A neutral Po monovacancy (VPo) in Ag2Ga2PoSe3 (C2) (relative to the pure elements, supercell of 32 atoms) was studied in r²SCAN+D3(BJ)+SOC (remark: doubtful: it includes the strain energy of another functional's geometry), where its energy of formation equals 1.33 eV.
A neutral S monovacancy (v_S) (next to 2 Mo and 1 V) in a sheet of MoNbS6V (relative to the pure elements, supercell of 27 atoms) was studied in r²SCAN+rVV10, where its energy of formation equals 2.76 eV.
A neutral La monovacancy (VLa) in Ge3HfLa (P63/mmc) (relative to the pure elements, supercell of 30 atoms) was studied in PET-MAD-S 1.6 (machine-learned potential), where its energy of formation equals 4.80 eV.
A neutral O monovacancy (VO) (site 1 of 4) in Mg7O8Zn (P4/mmm) (relative to the pure elements, supercell of 32 atoms) was studied in PBEsol, where its energy of formation equals 6.05 eV.
Within r²SCAN+D3(BJ)-ATM, a neutral Cl vacancy (site 1 of 2) in KNaSn2Cl6 (R3) (30-atom cell, from the pure elements) is found to have an energy of formation of 3.32 eV.
Within HSE06, a neutral Al monovacancy (VAl) in AlGa4Sb5 (I-4m2) (relative to the pure elements, supercell of 50 atoms) (remark: doubtful: it includes the strain energy of another functional's geometry) is found to have an energy of formation of 3.29 eV.
Within MACE-MPA-0 (machine-learned potential), a neutral Pb self-interstitial (Pb_i) in O6PbRuTe (P312) (relative to the pure elements, supercell of 27 atoms) is found to have an energy of formation of 0.71 eV.
A neutral Rb monovacancy (VRb) in F6IrRb2 (Fm-3m) (relative to the pure elements, supercell of 36 atoms) was studied in PBEsol, where its energy of formation equals 4.33 eV.
Within r²SCAN+rVV10, a neutral Rh vacancy in CrRh2Se4 (P-1) (28-atom cell, from the pure elements) (remark: doubtful: it includes the strain energy of another functional's geometry) is found to have an energy of formation of 0.62 eV.
Within r2SCAN, a neutral Ca vacancy in Ca2Pt4Zn3Sn (P-4m2) (30-atom cell, from the pure elements) is found to have an energy of formation of 3.81 eV.
Within PBEsol, a neutral Sc monovacancy (VSc) (site 2 of 2) in MgN4Sc2Ta (P2/m) (relative to the pure elements, supercell of 32 atoms) is found to have an energy of formation of 5.80 eV.
Within PBEsol, a neutral Au-on-Bi antisite (AuBi) in Au5BiMg (P4/mmm) (relative to the pure elements, supercell of 28 atoms) is found to have an energy of formation of 0.56 eV.